Q: What does r²SCAN give for Tb6Zr6N11 [C2/m]?
A: The ΔEf is -1.9 eV per atom.

Task: estimate the r2SCAN+rVV10 result for SnSi7 [#121].
Answer: ΔEf 0.1 eV per atom

Q: What does HSE give for La2NiO4 [P42/ncm]?
A: The ΔEf is -2.9 eV per atom.

Q: What does r²SCAN give for Cu3Rh4V [#12]?
A: The ΔEf is -0.1 eV per atom.

Task: estimate the r²SCAN result for Ca3Mg4Si4 [Immm].
Answer: ΔEf -0.4 eV per atom

Task: estimate the HSE result for Nb2O5 [#59].
Answer: ΔEf -2.8 eV per atom
Measurements on Nb2O5 (phase not stated) find a formation enthalpy of -454 kcal/mol, or -2.81 eV/atom (298 K).

Q: What does r²SCAN give for Cd3Zn7Al4Se15 [P1]?
A: The ΔEf is -0.8 eV per atom.

Task: estimate the r²SCAN result for CdAgBa3S3F3 [#25].
Answer: ΔEf -2.5 eV per atom

Q: What does HSE give for ZnHgTe2 [#122]?
A: The ΔEf is -0.4 eV per atom.

Q: What does r²SCAN give for Sr4BaSi2Se4 [#11]?
A: The ΔEf is -1.8 eV per atom.

Task: estimate the r²SCAN result for Ge13Si4 [#156] (without spin polarization).
Answer: ΔEf 0.2 eV per atom

Task: estimate the HSE result for W3Ce2O12 [#15].
Answer: ΔEf -2.7 eV per atom
When it is measured, the formation enthalpy is -4694 kJ/mol.